{"compound": "Ta₂MoPt₅", "space_group": "Cmmm", "method": "PET-OMAD-S (machine-learned potential)", "energy of mixing from Mo3Pt5 and Ta3Pt5 in the Cmmm structure [meV/atom]": -105.2}